## CCHCCHC* → CCHC* + CHC* on Ru(0001)
RPBE//rev-vdW-DF2 results
E_a from the adsorbed reactant: 1.20 eV